Simulation summary

Compound & Symmetry & System & Functional & Substitution energy [eV] \\
\hline
Pd$_7$SnP$_2$ & Fmmm, no. 69 & $\mathrm{Pt_{Pd}}$ defect (12-fold site), 1 in every 21 substituted & optPBE-vdW & 0.19 \\